* Ga3AlPAs2Sb (P1): GFN1-xTB (tight binding) shear modulus (Hill average) 28.93 GPa, Young's modulus (Hill average) 75.05 GPa, highest zone-centre vibration of the computed cell 372.3 cm⁻¹, energy of mixing from Ga4PAs2Sb and Al4PAs2Sb in the I-4 structure -26.58 meV/atom, Poisson's ratio (Hill average) 0.297, Vickers hardness (empirical estimate) 4.368 GPa
* Ga3N2As (P3m1), -1% biaxial strain in the (10-10) plane: PET-MAD-S 1.6 (machine-learned potential) (remark: without LO-TO splitting) highest zone-center phonon 681 cm-1